| crystal | symmetry | case | theory | result |
|---|---|---|---|---|
| Hf3ZrSe5Te3 | Pm | biaxial ε∥ = -4.5%, (001) plane | PBE+D3(BJ) | energy relative to the unstrained structure 35.53 meV atom⁻¹; mean biaxial stress (tension positive) -5.052 GPa |
| In2BAs3 | P3m1 | biaxial ε∥ = +1%, (0001) plane | PET-OMAD-S (machine-learned potential) | energy relative to the unstrained structure 1.584 meV atom⁻¹; mean biaxial stress (tension positive) 1.085 GPa |
| AuBe5-type ZrNi5 | F-43m | +2.4% biaxial strain in the (111) plane | SevenNet-l3i5 (machine-learned potential) | energy relative to the unstrained structure 12.77 meV atom⁻¹; mean biaxial stress (tension positive) 6.554 GPa |
| LuYIn4Ga2 | Pmm2 | ε_biax = +3% in the (001) plane, all other strains zero | SevenNet-0 (machine-learned potential) | energy relative to the unstrained structure 13.81 meV atom⁻¹; mean biaxial stress (tension positive) 2.999 GPa |
| indium monotelluride | P6_3/mmc | +0.75% [11-20] uniaxial strain | r2SCAN+rVV10 | energy relative to the unstrained structure 0.305 meV atom⁻¹; longitudinal stress in uniaxial tension (+) or compression (−) 0.360 GPa |
| RbAuSe | Cmcm | biaxial ε∥ = +1.5%, (001) plane | r2SCAN | energy relative to the unstrained structure 1.302 meV atom⁻¹; mean biaxial stress (tension positive) 0.425 GPa |
| SiGeO4 | I41md | +2% uniaxial strain along [001], other dimensions held | PET-MAD-S 1.6 (machine-learned potential) | energy relative to the unstrained structure 6.540 meV atom⁻¹; longitudinal stress in uniaxial tension (+) or compression (−) 12.00 GPa |
| La3FeAl2O9 | P4/mmm | ε_biax = +2.4% in the (001) plane, all other strains zero | PET-OMat-S (machine-learned potential) | energy relative to the unstrained structure 10.28 meV atom⁻¹; mean biaxial stress (tension positive) 5.685 GPa |